First-principles data

Within r²SCAN, the (101) face of tetragonal Sc$_4$Pt$_5$In (P4/mmm, No. 123) (terminated by a half layer of PtIn over ScPt) is found to have a surface energy γ of 1.68 J m⁻².
A self-trapped hole in FeAsS (P21/c) was studied in r²SCAN (remark: no self-trapped carrier was found), where its trapping energy equals 0.00 eV.
A P$_\text{Si}$-N$_\text{O}$ pair in hafnon (hafnium silicate) was studied in r²SCAN, where its (+2/+1) charge transition level above the VBM equals -0.09 eV, its (+1/0) charge transition level above the VBM equals 0.93 eV and its (0/-2) charge transition level above the VBM equals 5.33 eV.
Within r2SCAN with HSE06 band edges, the point defect Al$_\text{Zn}$ in rhombohedral Bi$_2$ZnZrO$_6$ (R3, No. 146) is found to have a no-phonon line energy for hole trapping by the defect in charge state 0 of 3.32 eV, a Franck–Condon relaxation energy on hole trapping by the 0 charge state of 1.55 eV, a mean phonon energy of the q → q + 1 hole-capture transition with q = 0 of 30 meV, a Huang–Rhys factor (lower bound) for hole capture in the 0 charge state of 51.5, a classical barrier ΔE$_b$ for non-radiative hole capture in the 0 charge state of 0.51 eV and an emission peak energy for radiative hole capture in charge state 0 of 1.77 eV.
The point defect As$_\text{Ge}$ in tetragonal magnesium germanium arsenide (I$\bar{4}$2d, No. 122) was studied in r2SCAN with HSE06 band edges, where its (+1/0) charge transition level above the VBM equals 0.97 eV, its donor ionization energy (+1/0) equals 0.54 eV, its acceptor ionization energy (0/-1) equals 1.37 eV and its (0/-1) charge transition level below the CBM equals 0.14 eV.
The (001) face of tetragonal ScTiCu$_4$In$_2$ (P4/mmm, No. 123) (terminated by 2 Cu over TiIn and, on the other side, terminated by ScIn over 2 Cu) was studied in r²SCAN, where its surface energy averaged over both terminations equals 1.59 J m⁻² and its tensile surface stress averaged over both faces and all in-plane directions equals 2.3 N/m.
The (111) face of monoclinic Sr$_2$Zn$_2$As$_3$ (C2/m, No. 12) (terminated by Sr over Zn, from the bulk band edges) was studied in HSE06, where its electron affinity χ equals 2.39 eV.
V$_\text{Te}$-mediated Cl$_\text{Te}$ diffusion in zincblende cadmium telluride (+1 charge state) was studied in HSE06 (remark: The lowest form's or the saddle's largest moves, in the smaller cell and then in HSE06, add up to over 0.8 Å, so HSE06's value is less sure; this method missed its lab check), where its 3D migration barrier equals 1.59 eV.